MgGeSbAs (No. 5) (C2 order with 67% unlike pairs) was studied in r²SCAN, where its atomic volume equals 27.9 Å³ per atom. HfNiSi$_{3}$ (No. 10) (-0.8% biaxial strain in the (100) plane) was studied in r²SCAN, where its a equals 3.895 Å, its unit-cell edge length b equals 3.737 Å, its c-axis lattice parameter equals 10.17 Å, its mass per unit volume equals 7.344 g/cm³, its mean NN distance equals 2.303 Å and its min. Ni–1NN distance equals 2.135 Å. Y$_{4}$SnAsS$_{2}$ (No. 10) was studied in WC, where its density of states within about 0.2 eV of the Fermi energy equals 0.355 states/eV per atom. ScPtAuAl (F-43m) was studied in r²SCAN, where its bulk modulus B equals 149 GPa. Within DFT-LDA, C16H8Br8GaS4Se8 (C2/c) (+1% uniaxial strain along [001]) is found to have a density of states within about 0.4 eV of the Fermi energy of 0.071 states/eV per atom. Within HSE, Ca$_{4}$MgTe$_{4}$S (No. 71) is found to have an a of 4.286 Å, a unit-cell edge length b of 6.296 Å, a c-axis lattice parameter of 21.87 Å, a mass per unit volume of 4.093 g/cm³ and a mean NN distance of 2.988 Å. Within MACE-MPA-0 (machine-learned potential), Pb$_{2}$HgSTeSe (No. 8) is found to have a formation energy of -0.33 eV/atom. CdAuF$_{5}$ (No. 2) (-2.25% biaxial strain in the (001) plane, other dimensions held) was studied in GGA-PBEsol, where its hole conductivity effective mass (directional harmonic mean) equals 1.850 m0, its E$_{strained}$ − E$_{unstrained}$ equals 4.342 meV/atom and its average in-plane normal stress (+ tensile, − compressive) equals -1.990 GPa.